Computed values

According to r²SCAN, hexagonal CsMgCl3 (P63/mmc) (+1% biaxial strain in the (0001) plane) has a me* of 0.39 m_0.
At the GFN1-xTB (tight binding) level, cubic AsGa8P7 (F-43m, No. 216) ((111)-plane biaxial strain: +0.75%) shows a volume of 22.9 Å3/atom.
At the PBE+D3(BJ) level, monoclinic Cd2Cl6Zn (C2/m, No. 12) ((010)-plane biaxial strain: +1.6%) shows a ΔE vs. the undeformed cell of 1.304 meV atom⁻¹ and a mean in-plane normal stress in the tension-positive convention of 0.661 GPa.
According to LDA, CdI2-type PtSe2 (+3% biaxial strain in (0001), no Poisson relaxation) (remark: without LO-TO splitting) has a highest Γ-point phonon frequency of 215 cm^-1.